Simulation summary

With r2SCAN meta-GGA, we obtain for Ti6GaAs2 (space group P-62m) a titanium 3d occupation number per atom of 3.0, a mean energy of the filled titanium 3d states measured from the Fermi level of -1.47 eV, a gallium 4s occupation number per atom of 1.2, a mean energy of the filled gallium 4s states measured from the Fermi level of -7.01 eV, a gallium 4p occupation number per atom of 2.7 and a mean energy of the filled gallium 4p states measured from the Fermi level of -2.33 eV.
With r2SCAN meta-GGA, we obtain for Ba5AgZn2 (space group I4/mcm) a barium 5p occupation number per atom of 6.0, a mean energy of the filled barium 5p states measured from the Fermi level of -14.57 eV, a silver 4d occupation number per atom of 9.9, a mean energy of the filled silver 4d states measured from the Fermi level of -4.78 eV, a zinc 3d occupation number per atom of 10 and a mean energy of the filled zinc 3d states measured from the Fermi level of -7.27 eV.